First-principles data

glassy LaAlO3, Se(Al) / HSE06 (remark: this method missed its lab check; a learned potential made the glass; only 2 of 6 sites gave a value) / standard deviation over sites of the vertical level above valence band (charge +2 to +1): 0.19 eV / standard deviation over sites of the vertical level above valence band (charge +1 to 0): 0.10 eV
amorphous Si2N2O, F on N's site / HSE06 (remark: this method missed its lab check in oxides; a learned potential made the glass; only 2 of 6 sites gave a value) / standard deviation over sites of the vertical level above valence band (charge -1 to 0): 0.21 eV